Calculated properties

AcRhH6 (R-3m, rhombohedral) by hybrid DFT (HSE06) => lowest optical phonon frequency at Γ (imaginary shown as negative) 80.10 cm^-1
BaSrAgBi (F-43m, cubic), under biaxial strain of +4.5% in the (111) plane, other dimensions fixed by hybrid DFT (HSE06) => lowest optical phonon frequency at Γ (imaginary shown as negative) 40.84 cm^-1
Na2HgSiS3Te (Cm, monoclinic) by MACE-MPA-0 (machine-learned potential) => lowest optical phonon frequency at Γ (imaginary shown as negative) 18.03 cm^-1
MoGe2 (molybdenum digermanide) (P6222, hexagonal) by DFT (PBEsol) => lowest optical phonon frequency at Γ (imaginary shown as negative) 122.9 cm^-1